Computed values

Formula, Symmetry, Method, Result
Lu2Sc2CS3, "Cmmm, No. 65", r2SCAN, mean interatomic distance between lutetium and its 6 nearest neighbouring atoms 2.609 Å
Lu4As2SbBi, P2/m, r2SCAN, mean interatomic distance between lutetium and its 6 nearest neighbouring atoms 2.958 Å
Lu4Te2SeS, "P2/m, No. 10", r2SCAN, mean interatomic distance between lutetium and its 6 nearest neighbouring atoms 2.895 Å
YLuGe2O7, "C2, No. 5", r2SCAN, mean interatomic distance between lutetium and its 6 nearest neighbouring atoms 2.223 Å; mean interatomic distance between yttrium and its 6 nearest neighbouring atoms 2.287 Å
Y3LuS4Te2, C2, r2SCAN, mean interatomic distance between lutetium and its 6 nearest neighbouring atoms 2.799 Å; mean interatomic distance between yttrium and its 6 nearest neighbouring atoms 2.838 Å
Lu5ScHf2N8, "Immm, No. 71", r2SCAN, mean interatomic distance between lutetium and its 6 nearest neighbouring atoms 2.338 Å
Lu2ScHfN4, Cmmm, r2SCAN, mean interatomic distance between lutetium and its 6 nearest neighbouring atoms 2.313 Å